Calculated properties

At the r²SCAN+rVV10 level, RbTlSiSe3 (space group C2/m) shows a number of electrons in occupied 4p states per Rb atom of 6.0, a centroid of the occupied Rb 4p PDOS (E_VBM = 0) of -10.47 eV, a number of electrons in occupied 6s states per Tl atom of 1.9, a centroid of the occupied Tl 6s PDOS (E_VBM = 0) of -4.04 eV, a number of electrons in occupied 6p states per Tl atom of 1.0 and a number of electrons in occupied 3p states per Si atom of 2.3.